Simulation summary

compound	symmetry	method	remark	result
palladium phosphide sulfide (PdPS)	#60	an optimally tuned hybrid (PBE-based, with a spin-orbit correction)	-	computed energy difference ΔE$_{g}$ between the smallest direct and fundamental band gaps using the optimally tuned (OT) hybrid 0.15 eV
Ba3Sc2O6	I4/mmm	an optimally tuned hybrid (PBE-based, with a spin-orbit correction)	-	computed energy difference ΔE$_{g}$ between the smallest direct and fundamental band gaps using the optimally tuned (OT) hybrid 0.00 eV
TiW2O8	C2/m	an optimally tuned hybrid (PBE-based, with a spin-orbit correction)	-	computed energy difference ΔE$_{g}$ between the smallest direct and fundamental band gaps using the optimally tuned (OT) hybrid 0.02 eV
Sr$_{7}$HfN$_{6}$	#60	an optimally tuned hybrid (PBE-based, with a spin-orbit correction)	-	computed energy difference ΔE$_{g}$ between the smallest direct and fundamental band gaps using the optimally tuned (OT) hybrid 0.00 eV
CaMg2Sb2	P-3m1	an optimally tuned hybrid (PBE-based, with a spin-orbit correction)	-	computed energy difference ΔE$_{g}$ between the smallest direct and fundamental band gaps using the optimally tuned (OT) hybrid 0.72 eV
ZnSb2O6	P42/mnm	an optimally tuned hybrid (PBE-based, with a spin-orbit correction)	-	computed energy difference ΔE$_{g}$ between the smallest direct and fundamental band gaps using the optimally tuned (OT) hybrid 0.00 eV
Nd$_{3}$AgSiSe$_{7}$	#173	an optimally tuned hybrid (PBE-based)	4f levels left out	computed energy difference ΔE$_{g}$ between the smallest direct and fundamental band gaps using the optimally tuned (OT) hybrid 0.20 eV; tuned short-range Hartree–Fock exchange fraction 34.7 %; Wannier spread Ω of the orbital used for tuning 2.66 Å²
Ca2HfO4	P42/ncm	an optimally tuned hybrid (PBE-based, with a spin-orbit correction)	-	computed energy difference ΔE$_{g}$ between the smallest direct and fundamental band gaps using the optimally tuned (OT) hybrid 0.00 eV